{"formula": "zinc-blende GaAs", "sg": "F-43m", "case": "Ga on As's site next to interstitial H, charge 0, spin 1/2, about Cs symmetry, nucleus: Ga with 4 As at 2.45 to 2.46 Å, 6.08 Å from the atom with the most spin", "xc": "DFT-HSE06", "remark": "the isotropic part lacks core polarization", "⁶⁹Ga principal hyperfine coupling constant (smallest in magnitude) [MHz]": 26.3, "⁶⁹Ga principal hyperfine coupling constant (second largest in magnitude) [MHz]": 27.3, "⁶⁹Ga principal hyperfine coupling constant (largest in magnitude) [MHz]": 49.1}
{"formula": "magnesium oxide", "case": "(Sc_Mg–V_Mg) defect complex, charge +1, spin 1, about C2v symmetry, nucleus: Sc with 6 O at 2.04 to 2.18 Å, part of the defect, 4.6 Å from the atom with the most spin", "xc": "DFT-HSE06", "remark": "not checked against measurements; HSE06, which gave the structure, may spread the hole too far", "scandium-45 quadrupole coupling constant (QCC) [MHz]": 7.58, "η_EFG": 0.78}
{"formula": "InGaZnO4 in a low-density amorphous state at 5.24 g/cm³", "case": "O atom (neighbours Ga at 1.81 Å (which has 4 O), Ga at 1.86 Å (4 O), Zn at 2.00 Å (4 O)), quenched, defect-free, sample ID 8, 1 eV broadening applied, energy calibrant: measured ZnO peak", "xc": "LAK with a full core hole on r2SCAN geometries", "remark": "such values missed their lab check; a learned potential made the glass", "O K-edge onset energy (σ = 0.25 Mb) [eV]": 532.56, "intensity-weighted mean energy of the O K-edge absorption (528–548 eV) [eV]": 538.57, "E_peak (O K-edge XAS, peak 1 of 2) [eV]": 535.1, "absorption peak position E_peak at the O K edge (peak 2 of 2) [eV]": 538.9}
{"formula": "zinc-blende InP", "sg": "F-43m", "case": "N on P's site next to S on P's site, charge +1, Cs symmetry, local vibrational mode: the 2nd highest of 3", "xc": "HSE06 at r2SCAN's lattice", "harmonic mode frequency ω (64-site supercell, Brillouin zone sampled at one point) [cm^-1]": 440}
{"formula": "LiF surface with (100) orientation", "case": "reaction Li* + F* + en(g) → Li vacancy + LiF(en)(g) (en = ethylenediamine) at a top Li atom (originally bonded to 5 F), lateral cell area of 1.18 nm²", "xc": "RPBE//r2SCAN+rVV10", "remark": "not checked against measurements", "overall reaction energy per removed atom [eV]": 2.14}
{"formula": "h-boron nitride", "sg": "No. 194", "case": "(N_B–V_B) defect complex, at the measured lattice, charge -2, spin 1/2, about C1 symmetry, nucleus: N with 1 N at 1.29 Å and 1 B at 1.43 Å, 1.29 Å from the atom with the most spin", "xc": "DD-PBE0 on HSE06 geometries", "isotropic hyperfine parameter A_iso of ¹⁴N [MHz]": 6.48, "nitrogen-14 anisotropic hyperfine parameter (A∥ − a)/2 [MHz]": 15.2, "e²Qq/h (¹⁴N) [MHz]": -5.49, "∫(ρ↑ − ρ↓) dV over the atom's Voronoi cell [electrons]": 0.282}
{"formula": "ferroelectric orthorhombic (Pca2_1) Hf0.5Zr0.5O2(111) sandwiched between short-circuited Ir(111) electrodes", "case": "6 cation planes thick, ordered alloy, fcc Ir strained to fit the film, abrupt single-domain model, polarization counted from cubic fluorite, polarized from bottom to top, with one O vacancy just above cation plane 5 from the bottom (by its place in the cubic fluorite), on a site that is threefold in the bulk, one per 45 Å², neutral cell, planes counted from the interface that the polarization points away from", "xc": "r2SCAN+rVV10", "remark": "not checked against measurements; the vacancy moved to another sort of site, and these values are for that one", "out-of-plane polar offset Δz(cation–anion) at cation plane 1 [Å]": 0.13, "out-of-plane polar offset Δz(cation–anion) at cation plane 2 [Å]": 0.18, "out-of-plane polar offset Δz(cation–anion) at cation plane 3 [Å]": 0.18, "out-of-plane polar offset Δz(cation–anion) at cation plane 4 [Å]": 0.18, "out-of-plane polar offset Δz(cation–anion) at cation plane 5 [Å]": 0.17, "out-of-plane polar offset Δz(cation–anion) at cation plane 6 [Å]": 0.32}
{"formula": "breaking of the Sn-O bond in a cluster model of SnO2, Sn(OH)3-OSn(OH)3, on reaction with HF2⁻ in the aqueous phase", "case": "6 added explicit waters, c(etchant) = 1 mol/L, via initial addition of the new group to the metal", "xc": "ωB97M-V/C-PCM//B3LYP-D4", "remark": "this method missed its lab check; the change with temperature is unreliable; the metal has fewer neighbors than in many solids, so may react far more easily than its film; the metal may hold too few waters; ωB97M-V's barriers on metals are below measured ones; forms with a further bridge, which can be much lower, were left out", "log10 of the Eyring rate constant per bond (s⁻¹) at 80 °C and 1 M etchant": 2.6}
{"formula": "Ti-doped 4H-SiC (P6₃mc, 1.56% of C sites substituted, 7.6×10²⁰ cm⁻³)", "case": "dopants: neutral and periodic, site: quasi-cubic, neighbors: 4 Si, lattice: undoped r2SCAN, site symmetry: m, SOC: off", "xc": "TASK on r2SCAN geometries", "remark": "the same calculation in HSE06 missed its lab check; other states lie between the host-like edges", "theoretical dopant-induced band-gap change ΔEg between host-derived band edges [eV]": 0.152}
{"formula": "the reaction AlI4* → AlI3* + I* on Al/Cu-terminated θ-CuAl2(101)", "xc": "harmonic transition-state theory on RPBE//rev-vdW-DF2", "log10 k_fwd (s⁻¹) at 200 °C": 8.9, "log10 k_fwd (s⁻¹) at 300 °C": 9.6, "log10 k_fwd (s⁻¹) at 400 °C": 10.0, "log10(k_rev/s⁻¹) at 300 °C, per site at unit coverages": 1.8}
{"formula": "hydroxylated α-cristobalite SiO2(101) with 4.9 single silanols per nm²", "case": "reaction O-Ru(C5H5)* + O3 → O-Ru(C5H5O3)* (oxidant's insertion; following O-H* + RuCp2 → O-Ru(C5H5)* + CpH; the grafted Ru is bonded to one O and one OH of the surface), 1.63 nm² slab cell", "xc": "transition-state theory on rev-vdW-DF2//r2SCAN+rVV10", "remark": "not checked against measurements; a barrierless path may exist; a spin crossing wasn't calculated; its electronic state is in doubt; one determinant describes ozone poorly", "base-10 logarithm of the per-site rate (s⁻¹, per free site) of barrier crossing from the gas at 1 Torr and 200 °C": 2.4, "base-10 logarithm of the per-site rate (s⁻¹, per free site) of barrier crossing from the gas at 1 Torr and 300 °C": 2.4, "base-10 logarithm of the per-site rate (s⁻¹, per free site) of barrier crossing from the gas at 1 Torr and 400 °C": 2.3}
{"formula": "the aqueous cleavage of the Si-N bond of Si(NH2)(OH)2-NHSiH3 (a cluster model of silicon nitride) by HO2⁻ (keeping its O-O bond)", "case": "3 further explicit waters, etchant at 1 mol/L, associative path", "xc": "ωB97M-V/SMD//B3LYP-D4", "remark": "this method missed its lab check; a deeper minimum may come first, from which it would be higher; ωB97M-V's Si-N barriers are far below those from measured etch rates", "gas-phase electronic energy component of the Gibbs free energy of activation at 25 °C [kJ/mol]": -99.7, "continuum solvation contribution to the Gibbs energy of activation at 25 °C [kJ/mol]": 69.7, "zero-point correction to the Gibbs free energy barrier at 25 °C [kJ/mol]": 9.9, "thermal enthalpy correction to ΔG‡ (excluding ZPE) at 25 °C [kJ/mol]": -5.3, "entropy term (-TΔS) of the free energy barrier at 25 °C [kJ/mol]": 64.5}